compound; symmetry; theory; remark; r2SCAN activation energy for NH3 dissociation from the gas phase [eV]
tantalum phosphide (001); I4_1md; r²SCAN; on the Ta side of (001), with the saddle 1.02 eV below the gas; 0.00